DFT results

At the DFT (LDA) level, AgAlSiTeSe3 (P1) shows a mixing energy relative to AgAlSiTe4 and AgAlSiSe4 in the I-4 structure of 9.554 meV per atom.